{"formula": "B on Si's site with added H near the interface of pseudomorphic Si0.75Ge0.25 on Si(001)", "case": "3.4 Å into the Si0.75Ge0.25 from interface 1", "xc": "HISS", "remark": "one site in one model; shallow levels aren't counted", "stable charge state q for EF anywhere in the Si0.75Ge0.25 band gap [e]": 0.00}
{"formula": "O vacancy near the interface of SiO2 on Si0.75Ge0.25(110) at the in-plane lattice constant of Si", "case": "z = 3.5 Å into a-SiO2 (z = 0 at interface 1), bonding neighbors: 2 Si", "xc": "TASK", "remark": "one site in one model; shallow levels aren't counted", "stable charge state q for EF anywhere in the Si0.75Ge0.25 band gap [e]": 0.00}